Q: What does HSEsol give for Cr2AgS4 (space group I41/amd)?
A: The largest spin moment on one atom is 3.011 μB.

Q: What does DFT (PBEsol) give for a slab cut parallel to the (0001) plane of Sn$_3$Ni$_2$ (approx. thickness 11 Å, Co instead of the outermost Ni) (remark: doubtful)?
A: The largest spin moment on one atom is 1.164 μB.

Task: estimate the r2SCANh result for a vanadium substitutional on Hf in orthorhombic hafnium pentatelluride (space group Cmcm) (1 out of 6).
Answer: largest spin moment on one atom 2.193 μB

Task: estimate the DFT (PBEsol) result for monoclinic Ru$_2$Y$_5$O$_{12}$ (space group C2/m).
Answer: largest spin moment on one atom 1.421 μB

Q: What does DFT (r2SCAN) give for an Y substitutional on Pd in L12 Pd$_3$V (1 out of 24)?
A: The largest spin moment on one atom is 2.006 μB.

Task: estimate the DFT (LDA) result for the tetragonal USbSe(100) surface (space group P4/nmm) (film 10.2 angstroms in thickness) (remark: doubtful: differences from other cells or methods may come from unequal k-meshes, smearings or other settings).
Answer: largest spin moment on one atom 2.175 μB

Q: What does DFT (r2SCAN) give for orthorhombic VNiO$_4$ (space group Imma)?
A: The largest spin moment on one atom is 0.880 μB.

Task: estimate the HSE12 result for the monoclinic TiMn$_2$S$_4$(010) surface (space group Cm) (film 4.8 angstroms in thickness).
Answer: largest spin moment on one atom 3.848 μB

Q: What does vdW-DF-cx+U give for monoclinic MnLi$_2$TeO$_6$ (space group C2)?
A: The largest spin moment on one atom is 3.091 μB.

Q: What does DFT (LDA) give for a neutral In vacancy (site 2 of 6) in triclinic Al$_2$In$_6$P$_5$As$_3$ (space group P1) (calculated in a cell of 32 atoms)?
A: The largest spin moment on one atom is 0.296 μB.

Q: What does DFT (r2SCAN) give for Mn2Fe3 (space group C2/m)?
A: The largest spin moment on one atom is 2.581 μB.

Q: What does MS-PBEl give for rhombohedral AlCr$_3$Mn$_2$Se$_8$ (space group R-3m)?
A: The largest spin moment on one atom is 4.370 μB.

Q: What does hybrid DFT (HSE06) give for neutral interstitial H in tetragonal ScGe$_2$TaO$_8$ (space group I-4m2) (calculated in a cell of 24 atoms) (remark: doubtful: differences from other cells or methods may come from unequal k-meshes, smearings or other settings)?
A: The largest spin moment on one atom is 0.488 μB.

Task: estimate the DFT (PBEsol) result for BaCoTe2O8 (space group C2/m, monoclinic).
Answer: largest spin moment on one atom 2.446 μB

Q: What does hybrid DFT (HSE06) give for Rh2Pd13 (space group P-1) (remark: doubtful)?
A: The largest spin moment on one atom is 1.630 μB.

Task: estimate the PBEsol+U result for NaCu2H2Se2O10 (space group C2/m).
Answer: largest spin moment on one atom 0.420 μB